{"compound": "formation of the S⁺ fragment ion from gaseous ZrS2⁺ by neutral loss of ZrS", "method": "ωB97M-V//ωB97X-D3(BJ)", "remark": "not checked against measurements; a ground state's spin is unsure; spin-contaminated", "D(0 K) [eV]": 7.31}
{"compound": "(0001)-oriented α-Al2O3 with a hydroxylated surface, 15.3 bridge-bonded OH per nm²", "system": "reaction O-AlMe(OiPr)* + H2O → O-Al(OH)(OiPr)* + CH4 (co-reactant's ligand exchange; following O-H* + AlMe2(OiPr) → O-AlMe(OiPr)* + CH4; the grafted Al is bonded to one O and one OH of the surface), A = 1.37 nm² per surface cell", "method": "r2SCAN+rVV10", "remark": "not checked against measurements", "reactant adsorption energy (negative if bound) [eV]": -0.84, "energy of reaction between isolated reactants and isolated products [eV]": -1.58, "energy of the adsorbed products relative to the separated reactants, before desorption [eV]": -1.81, "desorption energy of the volatile product [eV]": 0.24}
{"compound": "SiOCH, modeled as methylated amorphous SiO2 with 2.8 Si-CH3 and 1.4 OH per nm²", "system": "H2 adsorbed on a full inhibitor layer of hexafluoroacetylacetone (enol) (bound by Hhfac + OH* → C5HO2F6* + H2O; 0.7 per nm²), A = 1.45 nm² per cell", "method": "transition-state theory on ωB97M-V//r2SCAN+rVV10", "remark": "r2SCAN+rVV10 missed its lab check on layers' densities and losses; one patch of a glass that a learned potential made; the slab may have a lower form", "log10[k_des,mol (s⁻¹)] at 150 °C": 12.6, "log10[k_des,mol (s⁻¹)] at 250 °C": 12.5, "log10[k_des,mol (s⁻¹)] at 350 °C": 12.5, "log10[k_des,mol (s⁻¹)] at 450 °C": 12.4}
{"compound": "the gas-phase dissociation MoCl(NH2) → Mo(NH2) + Cl", "method": "B2GP-PLYP-D3(BJ)//ωB97X-D3(BJ)", "remark": "not checked against measurements; a structure keeps a stray imaginary mode", "BDE(0 K) [eV]": 4.50}
{"compound": "bare W(110) slab", "system": "reaction Mo(CO)6 → Mo(CO)5* + CO* at a full inhibitor layer of octylphosphonic acid (bound by OctPO3H2 → PC8H18O3* + ½ H2; 5.4 per nm²), surface cell area 1.48 nm², p = 10 Pa", "method": "transition-state theory on rev-vdW-DF2//r2SCAN+rVV10", "remark": "not checked against measurements; from a constrained structure, not a true saddle; the inhibitors move aside, over an unknown barrier; with estimated vibrations", "common logarithm of the forward reaction rate coefficient (per second, from the adsorbed state) at 250 °C": -78.7}
{"compound": "hydroxylated monoclinic HfO2 (-111) facet with 2.3 terminal OH and 2.3 μ-OH groups per nm²", "system": "Hf atom (in C9H24HfN3; bonded to 3 N, and to 2 O of the surface) of the adsorbed product of the step O-H* + Hf(NEtMe)4 → O-Hf(NEtMe)3* + HNEtMe, coverage = 0.76/nm2", "method": "r2SCAN on r2SCAN+rVV10 geometries", "remark": "the product may have lower forms", "ground-state Bader charge of Hf [e]": 2.42, "atoms-in-molecules (AIM) charge on Hf with the core vacancy present and its charge counted [e]": 2.46, "Bader electrons gained by the adsorbate upon core-hole creation (overestimates the charge transfer)": 0.36}
{"compound": "clean GaAs(110) slab", "system": "C atom (bonded to H, N and C; one of 2 alike) of intact adsorbed pyridine, coverage = 0.74/nm2", "method": "r2SCAN on r2SCAN+rVV10 geometries", "remark": "less sure, as electrons probably drifted into a level that the hole pulls down", "atoms-in-molecules (AIM) charge on C with the core vacancy present and its charge counted [e]": -0.70, "Bader electrons gained by the adsorbate upon core-hole creation (overestimates the charge transfer)": 0.39}
{"compound": "isolated neutral H–Ca atom pair", "system": "collision treated classically, repulsive wall only, lowest state found, as a function of relative translational energy", "method": "scalar-relativistic LDA", "remark": "not checked against measurements", "diffusion cross-section Q⁽¹⁾ at E = 100 eV [Å²]": 0.828, "diffusion cross-section Q⁽¹⁾ at E = 300 eV [Å²]": 0.350, "diffusion cross-section Q⁽¹⁾ at E = 1000 eV [Å²]": 0.102, "diffusion cross-section Q⁽¹⁾ at E = 3000 eV [Å²]": 0.0267}
{"compound": "Ga2O3 (amorphous)", "system": "Ga atom (bonded to 6 O at 1.90 to 2.10 Å), quenched sample no. 3, free of defects", "method": "HSE06 on r2SCAN geometries", "remark": "such values missed their lab check; a learned potential made the glass", "⁷¹Ga QCC (C_Q) [MHz]": -14.4}
{"compound": "Hf0.5Zr0.5O2 on SiO2/Si(001)", "system": "Si atom (bonded to 3 O at 1.62 to 1.67 Å and 1 Si at 2.51 Å; 1.4 Å from the defect's centre; 2.4 Å into the amorphous SiO2 from the Si/SiO2 interface at the channel's upper face) at an O vacancy (charge 0; 2.2 Å into the amorphous SiO2 from the Si/SiO2 interface at the channel's upper face) in a stack", "method": "HSE06 ΔSCF", "remark": "atoms' shifts narrowly missed their lab check; one small model of the interface; the frozen core made Si's shifts 12% too large in test molecules", "change in the same atom's Si 2p binding energy on introducing the defect [eV]": -0.66}
{"compound": "a-InGaZnO (In:Ga:Zn = 2:1:2)", "system": "Zn atom (bonded to 4 O at 1.94 to 2.04 Å), quenched sample no. 4, free of defects", "method": "r2SCAN with semicore states", "remark": "such values missed their lab check; a learned potential made the glass", "C_Q(⁶⁷Zn) [MHz]": -17.6}
{"compound": "Ruddlesden-Popper Sr3Ti2O7 with 2 Al for Ti and 1 O vacancy in 2 formula units", "system": "lowest arrangement found, stress-free, space group Cmmm, the ideal Ruddlesden-Popper cell's axes a ≤ b, single domain at 0 K and fixed strain", "method": "DFT-PBEsol", "remark": "the same calculation in r2SCAN+rVV10 missed its lab check", "differential permittivity along b averaged over fields from −1 to +1 MV/cm": 26.6, "field-induced polarization along b at 1 MV/cm [μC/cm2]": 2.27, "volumetric capacitive energy density at 1 MV cm⁻¹ along b [J/cm³]": 1.14}
{"compound": "reaction in water of the HF2⁻ anion with the silicon nitride model compound Si(NH2)2(OH)-NHSiH3 to break the Si–N bond", "system": "3 additional explicit H₂O, etchant at 1 mol L⁻¹, associative reaction path", "method": "LC-ωPBE-D3(BJ)/SMD//B3LYP-D4", "remark": "this method missed its lab check; in ωB97M-V/SMD it lies below a neighboring minimum, so is no barrier from that side", "relative Gibbs energy of TS2 (hydrogen transfer, 25 °C, separated reactants as zero) [kJ/mol]": 38.2, "Gibbs free energy of TS3 (H transfer) relative to the separated reactants at 25 °C [kJ/mol]": 40.7, "Gibbs free energy change at 25 °C on going from the separated reactants to transition state 4 (breaking of the Si-N bond) [kJ/mol]": 11.6}
{"compound": "Y3Pt2Ga9", "space_group": "Immm, orthorhombic", "system": "r²SCAN geometry, a < b < c setting", "method": "DFT-r2SCAN", "specific Sharvin conductance, (111) plane [×10¹⁵ S/m²]": 0.413}
{"compound": "ZrH⁻ formation by electron attachment to gas-phase ZrH2 with loss of a neutral hydrogen atom", "method": "r2SCAN-D4//ωB97X-D3(BJ)", "remark": "not checked against measurements", "thermochemical threshold at 0 K [eV]": 2.26}
{"compound": "Ru_Ni defect 0.1 Å beneath the Ni/Si-terminated (010) surface of NiSi", "system": "unit cell with b < a < c", "method": "rev-vdW-DF2", "remark": "this method missed its lab check on pure metals", "substitution energy of Ru for Ni relative to solid Ru and ferromagnetic bulk Ni [eV]": 0.40, "segregation energy E_seg with respect to the same type of site at a depth of 5.0 Å (negative if this site is favoured) [eV]": 0.28}